We ran DFT-HSE06 on B4PS3 in #10 and found that its V/N is 13.2 Å^3/atom.